Calculated properties

Crystal	Method	Remark	Exchange diffusion barrier with a surface atom [eV]
single Co adatom on Ru-substituted Al(111) (Ru in 1/4 of the top layer)	DFT-PBEsol	not checked against measurements; a lower site may have been missed; the adatom is metastable, as it's lower once it enters or rearranges the surface; functionals disagree on its spin; the added element's arrangement is assumed	0.248